r²SCAN+rVV10 run on MFM capacitor at V = 0 (film: Pca21 Hf₀.₅Zr₀.₅O₂ (111), both electrodes: Ru (0001)), 6 cation planes thick, ordered alloy, hcp Ru strained to fit the film, abrupt single-domain model, polarization counted from cubic fluorite, with W in place of the metal of the electrode's first plane at its top interface, polarized away from the top interface, planes counted from the interface that the polarization points away from (remark: not checked against measurements) finished: mean Bader charge per cation in cation plane 1 = 2.50 e, mean Bader charge per cation in cation plane 2 = 2.67 e, mean Bader charge per cation in cation plane 3 = 2.67 e, mean Bader charge per cation in cation plane 4 = 2.67 e, mean Bader charge per cation in cation plane 5 = 2.67 e, mean Bader charge per cation in cation plane 6 = 2.51 e
r²SCAN+rVV10 run on metal-ferroelectric-metal stack of (001)-oriented P4mm KNbO₃ and V(001) electrodes at zero bias, 16 cation planes thick, ending in NbO2 below and KO above, bcc V strained to fit the film, abrupt single-domain model, polarized away from the top interface, planes counted from the interface that the polarization points away from (remark: not checked against measurements; the electrode is strained by up to 5.8%) finished: mean Bader charge per cation in cation plane 1 = 0.78 e, mean Bader charge per cation in cation plane 2 = 2.78 e, mean Bader charge per cation in cation plane 3 = 0.83 e, mean Bader charge per cation in cation plane 4 = 2.82 e, mean Bader charge per cation in cation plane 5 = 0.83 e, mean Bader charge per cation in cation plane 6 = 2.83 e
r²SCAN+rVV10 run on a shorted capacitor of wurtzite Al0.67Sc0.33N (0001) between Mo(110) electrodes, 8 cation planes thick, ordered alloy with zigzag chains of the rarer cation, bcc Mo strained to fit the film, single domain, with Y in place of all the outermost cations at its top interface, polarized away from the top interface, planes counted from the interface that the polarization points away from (remark: not checked against measurements) finished: mean Bader charge per cation in cation plane 1 = 1.63 e, mean Bader charge per cation in cation plane 2 = 2.17 e, mean Bader charge per cation in cation plane 3 = 2.22 e, mean Bader charge per cation in cation plane 4 = 2.23 e, mean Bader charge per cation in cation plane 5 = 2.22 e, mean Bader charge per cation in cation plane 6 = 2.22 e
r²SCAN+rVV10 run on a shorted capacitor of wurtzite Al0.67Sc0.33N (0001) between Ti-ended TiN(111) electrodes, 8 cation planes thick, ordered alloy with zigzag chains of the rarer cation, rock-salt TiN strained to fit the film, abrupt single-domain model, with Mo in place of the metal of the electrode's first plane at its top interface, polarized away from the top interface, planes counted from the interface that the polarization points away from (remark: not checked against measurements; the electrode is strained by up to 5.6%; an electrode reconstructed) finished: mean Bader charge per cation in cation plane 1 = 2.17 e, mean Bader charge per cation in cation plane 2 = 2.23 e, mean Bader charge per cation in cation plane 3 = 2.23 e, mean Bader charge per cation in cation plane 4 = 2.23 e, mean Bader charge per cation in cation plane 5 = 2.23 e, mean Bader charge per cation in cation plane 6 = 2.23 e
r²SCAN+rVV10 run on a shorted capacitor of tetragonal (P4mm) BaTiO3 (001) on SrO-ended SrRuO3(001) and under TiN(001), 17 cation planes thick, ending in TiO2, cubic perovskite SrRuO3 and rock-salt TiN strained to fit the film, abrupt single-domain model, polarized away from the top interface, planes counted from the interface that the polarization points away from (remark: not checked against measurements; the top electrode is strained by up to 6.1%) finished: mean Bader charge per cation in cation plane 1 = 2.18 e, mean Bader charge per cation in cation plane 2 = 1.57 e, mean Bader charge per cation in cation plane 3 = 2.29 e, mean Bader charge per cation in cation plane 4 = 1.56 e, mean Bader charge per cation in cation plane 5 = 2.29 e, mean Bader charge per cation in cation plane 6 = 1.56 e
r²SCAN+rVV10 run on MFM capacitor at V = 0 (film: Pca21 HfO₂ (001), both electrodes: Mo (110)), 8 cation planes thick, bcc Mo strained to fit the film, abrupt single-domain model, polarization counted from cubic fluorite, with 1/2 O added and 1/2 H added for each outermost cation at its top interface, polarized away from the top interface, planes counted from the interface that the polarization points away from (remark: not checked against measurements) finished: mean Bader charge per cation in cation plane 1 = 2.61 e, mean Bader charge per cation in cation plane 2 = 2.66 e, mean Bader charge per cation in cation plane 3 = 2.65 e, mean Bader charge per cation in cation plane 4 = 2.66 e, mean Bader charge per cation in cation plane 5 = 2.66 e, mean Bader charge per cation in cation plane 6 = 2.66 e
r²SCAN+rVV10 run on short-circuited bottom SrRuO₃(001) (SrO-terminated) / tetragonal P4mm PbTiO₃(001) / top Al(001) capacitor, 17 cation planes thick, ending in TiO2, cubic perovskite SrRuO3 and fcc Al strained to fit the film, abrupt single-domain model, polarized away from the top interface, planes counted from the interface that the polarization points away from (remark: not checked against measurements; an electrode reconstructed) finished: mean Bader charge per cation in cation plane 1 = 2.18 e, mean Bader charge per cation in cation plane 2 = 1.42 e, mean Bader charge per cation in cation plane 3 = 2.27 e, mean Bader charge per cation in cation plane 4 = 1.42 e, mean Bader charge per cation in cation plane 5 = 2.27 e, mean Bader charge per cation in cation plane 6 = 1.42 e
r²SCAN+rVV10 run on FE HfO₂(111) (Pca2_1) between (111)-oriented vanadium plates with no voltage across them, 6 cation planes thick, bcc V strained to fit the film, abrupt single-domain model, polarization counted from cubic fluorite, planes counted from the interface that the polarization points away from (remark: not checked against measurements; an electrode reconstructed) finished: mean Bader charge per cation in cation plane 1 = 2.49 e, mean Bader charge per cation in cation plane 2 = 2.66 e, mean Bader charge per cation in cation plane 3 = 2.66 e, mean Bader charge per cation in cation plane 4 = 2.66 e, mean Bader charge per cation in cation plane 5 = 2.66 e, mean Bader charge per cation in cation plane 6 = 2.37 e